Simulation summary

InGa3PSb3 in P3m1, -1% uniaxial strain along [1-100] | PBEsol | electronic density of states near the Fermi level (within about 0.2 eV): 0.085 states/eV per atom | strain-induced change in total energy: 0.586 meV atom⁻¹ | longitudinal stress in uniaxial tension (+) or compression (−): -0.699 GPa
L11 PtPd in R-3m | PBEsol+SOC | electronic density of states near the Fermi level (within about 0.2 eV): 1.764 states/eV per atom
LaMnGa intermetallic in P4/nmm | TM (remark: not the ground state) | electronic density of states near the Fermi level (within about 0.2 eV): 0.658 states/eV per atom | degree of spin polarisation around E_F: -4.75 % | largest on-site spin moment: 3.303 μ_B
barium gold phosphide (BaAu2P4) in I4/mmm | HSE06 | electronic density of states near the Fermi level (within about 0.2 eV): 0.216 states/eV per atom | Hill-averaged shear modulus G_H: 28.62 GPa | VRH Young's modulus: 77.01 GPa | isotropic Poisson ratio (VRH): 0.345
B2 CoGa in Pm-3m, +1% biaxial strain in the (111) plane | r²SCAN-L | electronic density of states near the Fermi level (within about 0.2 eV): 0.708 states/eV per atom | mean carrier speed at the Fermi energy: 2.520 10⁵ m/s | strain-induced change in total energy: 1.989 meV atom⁻¹ | half-trace of the in-plane stress tensor (compression negative): 3.833 GPa
Cu2Au intermetallic in Immm, on the lattice of Pd2Au | HSE12s | electronic density of states near the Fermi level (within about 0.2 eV): 0.234 states/eV per atom | mean carrier speed at the Fermi energy: 12.11 10⁵ m/s
Ba2SrAg intermetallic in P4/mmm | WC | electronic density of states near the Fermi level (within about 0.2 eV): 0.989 states/eV per atom | mean carrier speed at the Fermi energy: 2.889 10⁵ m/s
MgScPtAu intermetallic in F-43m | LDA | electronic density of states near the Fermi level (within about 0.2 eV): 0.470 states/eV per atom | mean carrier speed at the Fermi energy: 8.121 10⁵ m/s
Nb2CN in I4_1/amd | PBEsol | electronic density of states near the Fermi level (within about 0.2 eV): 0.437 states/eV per atom
ZnRh2 intermetallic in Fd-3m | WC | electronic density of states near the Fermi level (within about 0.2 eV): 1.136 states/eV per atom
RuIrPbO6 in P312, at 8 GPa | LDA | electronic density of states near the Fermi level (within about 0.2 eV): 0.717 states/eV per atom | largest on-site spin moment: 0.006 μ_B
Ga3NSb2 in I-4m2 | LDA | electronic density of states near the Fermi level (within about 0.2 eV): 0.314 states/eV per atom
MoSi in P4/nmm | HSE06 | electronic density of states near the Fermi level (within about 0.2 eV): 0.228 states/eV per atom | mean carrier speed at the Fermi energy: 5.563 10⁵ m/s
Ti2CSi MAX phase, +1% biaxial strain in the (0001) plane | LDA | electronic density of states near the Fermi level (within about 0.2 eV): 0.395 states/eV per atom
SnPtS2Te2 in P2/m, -2.4% uniaxial strain along [100] | optB88-vdW | electronic density of states near the Fermi level (within about 0.2 eV): 0.185 states/eV per atom
strontium gallium silicide (SrGa3Si) in I4mm, on the lattice of SrAl3Si | MS-PBEl (remark: doubtful) | electronic density of states near the Fermi level (within about 0.2 eV): 0.300 states/eV per atom